DFT results

* clean Si(001)-2x1 with its in-plane lattice constant changed by +1.5%, reaction Si2H6(g) → Si2H5* + H* (dissociative adsorption) at the two atoms of one dimer (bare Si and bare Si), cell cross-section 2.44 nm² parallel to the surface: transition-state theory on RPBE//r2SCAN+rVV10 (remark: r2SCAN+rVV10 missed its lab check on barriers) log rate (base 10, s⁻¹ per free site) with the gas at 1 Torr as the initial state, at 400 °C -1.3, log rate (base 10, s⁻¹ per free site) with the gas at 1 Torr as the initial state, at 600 °C -0.7, log rate (base 10, s⁻¹ per free site) with the gas at 1 Torr as the initial state, at 800 °C -0.3, log rate (base 10, s⁻¹ per free site) with the gas at 1 Torr as the initial state, at 1000 °C 0.0
* α-cristobalite SiO2(101) with 4.9 single silanols per nm², reaction O-SiH(NMe2)2* + H → O-Si(NMe2)2* + H2 (hydrogen abstraction by a radical; following O-H* + SiH(NMe2)3 → O-SiH(NMe2)2* + HNMe2; the grafted Si is bonded to one O of the surface), 1.63 nm² cell: transition-state theory on HSE06-D3(BJ)//r2SCAN+rVV10 (remark: not checked against measurements) log rate (base 10, s⁻¹ per free site) with the gas at 1 Torr as the initial state, at 100 °C 5.4, log rate (base 10, s⁻¹ per free site) with the gas at 1 Torr as the initial state, at 200 °C 5.5, log rate (base 10, s⁻¹ per free site) with the gas at 1 Torr as the initial state, at 300 °C 5.6
* Si₀.₅Ge₀.₅(100) (2×1) reconstruction with one H on each atom of the dimers, etch step (*Si)2GeF2 + HF(g) → (*Si)GeF3 + *SiH (HF breaking the Ge-Si back bond; once the site has reacted with 1 HF), initial first coordination shell of one Ge: F at 1.74, 1.76 Å and Si at 2.39, 2.39 Å, in-plane cell area 1.22 nm²: transition-state theory on rev-vdW-DF2//r2SCAN+rVV10 (remark: r2SCAN+rVV10 missed its lab check on barriers; one random arrangement of the alloy) lg(r/s⁻¹) per free surface site at 25 °C, starting from the gas at a pressure of 1 Torr -20.0, lg(r/s⁻¹) per free surface site at 250 °C, starting from the gas at a pressure of 1 Torr -10.2, lg(r/s⁻¹) per free surface site at 600 °C, starting from the gas at a pressure of 1 Torr -4.8, log10 of the unimolecular rate constant in s⁻¹ at 25 °C, adsorbed state to transition state -16.4, log10 of the unimolecular rate constant in s⁻¹ at 250 °C, adsorbed state to transition state -4.0, log10 of the unimolecular rate constant in s⁻¹ at 600 °C, adsorbed state to transition state 2.6
* chlorine-covered germanium (110) surface, reaction GeH4(g) + Cl* → GeH3* + HCl(g) (exchange with a surface group; the two bonds swap partners) at a surface Ge atom, cell cross-section 1.36 nm² parallel to the surface: transition-state theory on RPBE//r2SCAN+rVV10 (remark: not checked against measurements; includes the strain of a crowded layer) log rate (base 10, s⁻¹ per free site) with the gas at 1 Torr as the initial state, at 300 °C -24.9, log rate (base 10, s⁻¹ per free site) with the gas at 1 Torr as the initial state, at 400 °C -20.7, log rate (base 10, s⁻¹ per free site) with the gas at 1 Torr as the initial state, at 500 °C -17.6
* bare anatase TiO₂(101), etch step NF3(g) → F (on 1 Ti) + F (on 2 Ti) + NF (on 1 O), which frees NOF (NF3 breaking its N-F bond), simulation cell with a 1.16 nm² cross-section parallel to the surface: transition-state theory on rev-vdW-DF2//r2SCAN+rVV10 (remark: not checked against measurements) lg(r/s⁻¹) per free surface site at 25 °C, starting from the gas at a pressure of 1 Torr -3.1, lg(r/s⁻¹) per free surface site at 250 °C, starting from the gas at a pressure of 1 Torr -1.0, lg(r/s⁻¹) per free surface site at 600 °C, starting from the gas at a pressure of 1 Torr 0.2, log10 of the unimolecular rate constant in s⁻¹ at 25 °C, adsorbed state to transition state 3.9, log10 of the unimolecular rate constant in s⁻¹ at 250 °C, adsorbed state to transition state 7.5, log10 of the unimolecular rate constant in s⁻¹ at 600 °C, adsorbed state to transition state 9.5